Calculated properties

ωB97M-V//ωB97X-D3(BJ) gives the gas-phase proton-transfer reaction ReF₆ + HCOOH → Re(HCOO)F₅ + HF an Eckart tunnelling correction κ for the highest-energy TS at 100 °C of 1, an Eckart tunnelling correction κ for the highest-energy TS at 200 °C of 1, an Eckart tunnelling correction κ for the highest-energy TS at 300 °C of 1 and an Eckart tunnelling correction κ for the highest-energy TS at 400 °C of 1. ωB97M-V//ωB97X-D3(BJ) (ωB97X-V for some structures) predicts that the gas-phase ligand substitution of WBr₅ with SiH₃N(CH₃)₂, giving W(N(CH₃)₂)Br₄ and releasing SiH₃Br has an Eckart tunnelling correction κ for the highest-energy TS at 100 °C of 1, an Eckart tunnelling correction κ for the highest-energy TS at 200 °C of 1, an Eckart tunnelling correction κ for the highest-energy TS at 300 °C of 1 and an Eckart tunnelling correction κ for the highest-energy TS at 400 °C of 1. ωB97M-V//ωB97X-D3(BJ) predicts that the gas-phase protolysis Pt(CH2CHCH2)2 + CH3C(O)OH → Pt(CH2CHCH2)(CH3C(O)O) + CH3CHCH2 has an Eckart tunnelling correction κ for the highest-energy TS at 100 °C of 3.3, an Eckart tunnelling correction κ for the highest-energy TS at 200 °C of 2, an Eckart tunnelling correction κ for the highest-energy TS at 300 °C of 1.6 and an Eckart tunnelling correction κ for the highest-energy TS at 400 °C of 1.4.